Calculations on CeRhAs in Pnma with rev-vdW-DF2 yield a spin magnetic moment μS on the cerium atom of 0.00 μB.